DFT results

Nb₄Cu₂O₁₁ [#9], gap: HSE06, wavelength: 2000, pitch: 900, height: 1000
functional: r²SCAN with the gap of HSE06, with independent particles
real part of the film's complex refractive index at 2000 nm: 2.46
k (film, λ = 2000 nm): 0.00